First-principles data

## InAl2NP2 in P3m1
DFT-PBEsol results
density of electronic states g(E) within roughly 0.4 eV on either side of the Fermi level: 0.089 states/eV per atom

## Co2Ni2Cu in R3m
EAM (force field) results
C44: 61.56 GPa
ν (Hill average): 0.309
aggregate compressional wave velocity V_P: 5.412 km/s
shear sound speed (polycrystalline): 2.843 km/s
Θ_D (elastic): 423.5 K

## ZrTi3V8N4 in I4mm
DFT-PBEsol results
density of electronic states g(E) within roughly 0.4 eV on either side of the Fermi level: 0.811 states/eV per atom

## CoAg4Cu5 in P3m1
PET-OMat-S (machine-learned potential) results
mean atomic volume: 14.3 Å³ per atom